{"formula": "rhombohedral Rb3Be2F8", "sg": "R-3m", "xc": "r2SCAN", "hyperbolic bandwidth [eV]": 0.00, "average interband contribution to Im(ε) in the 800–2500 nm range": 0.79}
{"formula": "cubic Rb2TlRhBr6", "sg": "Fm-3m", "xc": "r2SCAN+rVV10", "calculated VBM–CBM gap [eV]": 1.51}
{"formula": "monoclinic Mg3Zr2TiN6", "sg": "C2/m", "xc": "r2SCAN", "closest Ti–N contact distance [Å]": 2.11, "closest Mg–N contact distance [Å]": 2.18, "closest Zr–N contact distance [Å]": 2.18}
{"formula": "monoclinic cobalt thiocyanate", "sg": "C2/m", "xc": "r2SCAN+rVV10", "m*_DOS,h [mₑ]": 3.8, "Nv at 300 K [cm^-3]": 1.8e+20, "energy separation to the next valence band of the same spin [eV]": 0.10}
{"formula": "ScHfNb", "sg": "P4/nmm", "xc": "r2SCAN", "hyperbolic bandwidth [eV]": 0.00, "average interband contribution to Im(ε) in the 800–2500 nm range": 49}
{"formula": "monoclinic La2Mg3Rh2", "sg": "C2/m", "xc": "r2SCAN", "CIELAB lightness L*": 79, "a*": 0.00, "colour coordinate b*": 2, "C*ab": 2}
{"formula": "tetragonal La2Ni4AgAs3", "sg": "P-4m2", "xc": "r2SCAN", "ratio of absorption cross-section to particle volume for a small sphere suspended in water at wavelengths of 400 to 700 nm [μm²/μm³]": 18, "ratio of absorption cross-section to particle volume for a small sphere suspended in water at wavelengths of 700 to 1350 nm [μm²/μm³]": 6.8}
{"formula": "monoclinic BaScBSe4", "sg": "P21/m", "xc": "r2SCAN", "Ba 5p orbital occupancy per atom": 6.0, "Ba 5p-band center vs. VBM (occupied states) [eV]": -13.44, "Sc 3d orbital occupancy per atom": 1.6, "B 2p orbital occupancy per atom": 2.3, "Se 4p orbital occupancy per atom": 4.7, "Se 4p-band center vs. VBM (occupied states) [eV]": -2.77}